formula  symmetry  functional  shear modulus [GPa]  Young's modulus E [GPa]
HoCr6Ge4C  R-3m, no. 166  DFT-r2SCAN  78  184
Ba2YbSc2S6  C2/c  DFT-r2SCAN  29  74